Simulation summary

When NASICON-type RbTi₂(PO₄)₃ (for T = 300 K) is calculated with r²SCAN, the median free path (heat carriers) is 2.7 nm, the median speed (heat carriers) is 2.6 km/s and the median lifetime (heat carriers) is 1.1 ps.
We ran r²SCAN on AlOF (space group Pnma) (at 600 K) and found that its median free path (heat carriers) is 6.0 nm, its median speed (heat carriers) is 3.9 km/s and its median lifetime (heat carriers) is 1.7 ps.
We ran r²SCAN on BaCaCoN₂ (space group C2/m, no. 12) (for T = 300 K) and found that its median free path (heat carriers) is 43 nm, its median speed (heat carriers) is 2.2 km/s and its median lifetime (heat carriers) is 15 ps.
When AgScCr2O8 (space group I-4m2) (at 300 K) is calculated with r²SCAN, the median free path (heat carriers) is 4.2 nm, the median speed (heat carriers) is 2.5 km/s and the median lifetime (heat carriers) is 1.5 ps.
When Ba₂Sn₃S₈ (space group C2/m, no. 12) (for T = 600 K) is calculated with r2SCAN+rVV10, the median free path (heat carriers) is 20 nm, the median speed (heat carriers) is 2.2 km/s and the median lifetime (heat carriers) is 8.5 ps.
We ran r²SCAN on MgAgAs-type ScAuSn (for T = 300 K) and found that its median free path (heat carriers) is 120 nm, its median speed (heat carriers) is 2.1 km/s and its median lifetime (heat carriers) is 50 ps.
We ran r²SCAN on half-Heusler ZrRuTe (for T = 600 K) and found that its median free path (heat carriers) is 25 nm, its median speed (heat carriers) is 2.7 km/s and its median lifetime (heat carriers) is 7.4 ps.
We ran r²SCAN on strontium orthogermanate (space group P2₁/c, no. 14) (for T = 600 K) and found that its median free path (heat carriers) is 6.6 nm, its median speed (heat carriers) is 2.6 km/s and its median lifetime (heat carriers) is 2.1 ps.